Calculated properties

When the reaction Co(C5H5)* + H2 → CoH* + CpH on methylated amorphous SiO2 (a model of SiOCH), with 2.8 Si-CH3 and 1.4 OH per nm², carrying the product of O-H* + CoCp2 → O-Co(C5H5)* + CpH (1.45 nm² cell) is calculated with rev-vdW-DF2//r²SCAN+rVV10 (remark: not checked against measurements; one patch of a glass that a learned potential made; the precursor's own reaction is doubtful; the slab may have a lower form), the reaction energy from the separated reactants to the adsorbed products is -0.12 eV, the reaction energy between isolated reactants and isolated products is 2.04 eV and the energy required to desorb the gaseous product is 2.16 eV.